crystal	symmetry	method	remark	magnetic moment per atom [μB per atom]
Mg2Mn3CrO8	P-1	r2SCAN meta-GGA	the magnetic order is undecided	0.1
Be3NbN3	P63/mmc	r2SCAN meta-GGA	-	0.0
Ca2AuIn	Cmcm	r2SCAN meta-GGA	-	0.0
Mn2Ge	I4/mmm	r2SCAN meta-GGA	-	0.9
Mn3ScO5H	P-3m1	r²SCAN+rVV10	-	0.0
KCuMnTe2	I-4m2	r2SCAN meta-GGA	-	0.0
layered LiMnO2	-	r²SCAN+U+rVV10	-	0.0
Ba5O2S3	I4/mmm	r²SCAN+rVV10	-	0.0
Tb3Ga2	I4/mcm	r2SCAN meta-GGA	4f moments left out	0.0
Tl2TiBr6	I4/m	r²SCAN+rVV10	-	0.0
zinc-blende MgSe	F-43m	r2SCAN meta-GGA	-	0.0
LiCr2Te4	Fd-3m	DFT (PBE)	-	0.8
Ti4H7	P-43m	DFT (PBE)	-	0.0
ScVNi2Sb2	I-42d	r2SCAN meta-GGA	-	0.3
Fe2RhPt	I4/mmm	r2SCAN meta-GGA	-	0.0
Cu4TiS4	Cmc21	DFT (PBE)	-	0.0
Rb2LiAlH6	P-3m1	r2SCAN meta-GGA	-	0.0
Cs2Cr3Se4	Fmm2	DFT (PBE)	-	0.0
Ni2MnAl	I4/mmm	r2SCAN meta-GGA	-	1.2
P3O2F11	P1	r²SCAN+D4	-	0.0
RuBe	Pm-3m	r²SCAN+rVV10	-	0.0
Ni5V2O8F4	C2/m	r²SCAN+rVV10	-	0.0
Hg10Te9	P3m1	r2SCAN meta-GGA	-	0.0
Sc2Rh5B2	Pbam	r2SCAN meta-GGA	-	0.0